Computed values

Task: estimate the B3LYP-D4/C-PCM with no outer waters result for the aqueous [As(C<sub>2</sub>H<sub>4</sub>NO<sub>2</sub>)<sub>2</sub>(OH)] complex (seesaw, singlet, ligand bound by 2 amine N and 1 carboxyl O; ligand, in any protonation state: glycinate).
Answer: bond length from As to the ligand's carboxyl O 1.910 Å, shortest bond length from As to the ligand's amine N 2.208 Å, longest bond length from As to the ligand's amine N 2.233 Å and bond length from As to hydroxide 1.771 Å